DFT results

Mn3Fe3Co5Si5 [R3m] by DFT (r2SCAN) => volume per atom 11 Å3/atom
NiRu3Mo2 [P-6m2, hexagonal], W incorporated on the Mo sublattice, 25% W by DFT (r2SCAN) (remark: doubtful) => net spin magnetic moment per cell 1.668 Bohr magnetons, maximum site-projected spin moment 0.642 Bohr magnetons